Simulation summary

## triclinic CrC16S7F48 (space group P1, No. 1)
DFT-r2SCAN results
electronic permittivity by r2SCAN: 2.15

## ZrTi5N5 (space group Cm)
DFT-r2SCAN results
formation energy: -1.81 eV/atom

## hexagonal AgIn8Al7O24 (space group P-6m2, No. 187)
HSEsol results
formation energy: -2.22 eV/atom

## orthorhombic HgZn2Si3As6 (space group Fdd2, No. 43)
DFT-r2SCAN results
binding energy of a hydrogen-like donor: 5.1 meV
orbital radius of a hydrogen-like donor: 96.8 Å
static permittivity that screens a point charge: 14.6

## Pb3In2Te3I2 (space group Cmcm)
DFT-r2SCAN results
net magnetic moment: 0.00 μB/atom

## rhombohedral Mg3Sc6Zr2Te14Se2 (space group R3m, No. 160)
DFT-r2SCAN results
formation energy: -1.31 eV/atom

## ZnGeI2Br4 (space group C2/c)
DFT-r2SCAN results
formation energy: -0.69 eV/atom

## Mg2InTaO6 (space group R3)
DFT-HSE06 results
theoretical band gap: 5.52 eV